Computed values

[DFT (PBEsol)] Zr2PdAu3Al2 in P3m1: heat of formation = -0.68 eV/atom
[DFT (PBEsol)] In2BiSe in R-3m: heat of formation = -0.17 eV/atom
[PET-OMat-S (machine-learned potential)] Mn2Fe7 in P-31m (remark: not the ground state): heat of formation = 0.08 eV/atom
[DFT (r2SCAN)] FrKTiCl6 in F-43m: heat of formation = -2.10 eV/atom